First-principles data

Compound & Symmetry & Method & Remark & Formation energy [eV per atom] \\
\hline
TiTaS3Te & P3m1, no. 156 & PBE+D3(BJ) & - & -1.05 \\
ScGa3B4O12 & R32, no. 155 & MACE-MPA-0 (machine-learned potential) & - & -2.47 \\
RuCoNi2Si8 & P2/m, no. 10 & GGA-PBEsol & doubtful: it includes the strain energy of another functional's geometry & -0.48 \\
SbNb2BiO10 & Pm, no. 6 & r²SCAN & - & -1.98 \\
ordered Hf0.5Zr0.25Ti0.25O2 & C222, no. 21 & MACE-MPA-0 (machine-learned potential) & - & -3.53 \\
TaVO5 & P2/m, no. 10 & SCAN & doubtful: it includes the strain energy of another functional's geometry & -2.72 \\
ZrTa7Si8 & Amm2, no. 38 & GGA-PBEsol & - & -0.36 \\
PtPd4RuSi3 & Pm & RPBE & - & -0.54 \\
PtSi5C5Sn & P3m1, no. 156 & GGA-PBEsol & - & 0.01 \\
MnHgTe2 & R3m & GGA-PBEsol & not the ground state & -0.01 \\
Hf3MoSi4 & Pm, no. 6 & PET-OMat-S (machine-learned potential) & - & -0.65 \\
NaGdCu2F8 & I422, no. 97 & PBE+U & - & -2.91 \\